Simulation summary

SiO<sub>2</sub> layer on the (110) surface of silicon, Si atom (bonded to 2 O at 1.61 to 1.63 Å and 2 Si at 2.31 to 2.34 Å; bonded to the added O; 0.6 Å into the Si from the interface) at interstitial O (charge 0; 2.0 Å into the Si from the interface) in a stack by HSE06 hybrid DFT (remark: one small model of the interface) → ground-state IAO charge of Si 0.99 e